Calculated properties

crystal	symmetry	case	functional	remark	work function [eV]
HfSTe	P2/m	sheet, 4 layers	r2SCAN+D3(BJ)	doubtful	5.04